Crystal  Symmetry  System  Theory  Remark  Electron affinity [eV]  experiment
SrAg2Te2  P-3m1, #164  (11-20) face, 6.9 Å thin film  r2SCAN  -  2.78  -
Rb3AuSn4  Pmmn, #59  (0 0 1) face, 13.1 Å thin film  r2SCAN  -  2.95  -
Ag2PdF4  -  thin (010)-oriented layer, thickness: approx. 9 Å, indexing: ordered cell  HSEsol  -  4.20  -
Cu2ZrS3  -  sheet  HSE12  -  4.27  -
α-Fe2O3  R-3c, #167  (11-20) face, 4.7 Å thin film  HSEsol  -  5.54  Fe2O3 (α, R-3c): electron affinity = 4.5 eV
Hg2Zn3Se2Te3  R3m, #160  (11-20) face, 6.5 Å thin film  BEEF-vdW  -  4.41  -
BaSnNb2O8  C2/m, #12  (1 0 0) face, 9.0 Å thin film  r²SCAN+rVV10  -  4.30  -
NiTi2O5  Cmcm  (001) surface, 4.9 Å film  HSE06  -  2.29  -
Ca2PbSnO6  -  thin (010)-oriented layer, thickness: approx. 12 Å, indexing: ordered cell  PBEsol  -  5.23  -
ScIn2AlN4  I-4  (100) surface, 12.0 Å film  PBEsol  -  5.08  -
Al3AsSb2  I-4m2, #119  (1 0 0) face, 8.5 Å thin film  PBEsol  -  4.27  -
CaSn2Te3  -  thin (001)-oriented layer, approx. thickness: 13 Å, orientation: {110} (parent cubic basis), substitution: Se for outermost Te  HISS  -  4.36  -
Fr2NaAlCl6  Fm-3m, #225  (1 1 0) face, 14.6 Å thin film  PBEsol  -  2.83  -
RhPCl2  P3m1, #156  nanosheet, 3-layer  vdW-DF2  doubtful  7.33  -
PbCd2Se3  C2/c  (010) surface, 6.2 Å film  HSE06  -  3.83  -
chalcopyrite CdSnSb2  -  (1 1 0) face, 9.2 Å thin film  LDA  -  4.45  -
RhAsTe  P213  (001) surface, 12.3 Å film  LDA  -  4.92  -
MgCdZnTe3  Imm2, #44  (0 1 0) face, 8.9 Å thin film  HSEsol+SOC  -  3.40  -
K5H3F2  C2/m  (010) surface, 7.7 Å film  HSE06  -  0.73  -
CsIO3  Pmn21  (110) surface, 15.0 Å film  r2SCAN  -  2.35  -
LiO2  Pa-3  (001) surface, 9.6 Å film  HSE06  -  4.31  -
ZrPtSSe3  Cm, #8  nanosheet, number of layers: 1  r²SCAN+rVV10  doubtful  4.83  -
Tl2ReCl6  Fm-3m, #225  (1 1 1) face, 5.6 Å thin film  PBEsol  not the ground state  4.82  -
InSiTe3  -  Ge_In in a sheet, 1-in-6 replacement  sX-LDA  doubtful: the run may have ended in a false, metastable or unconverged electronic or spin state  5.37  -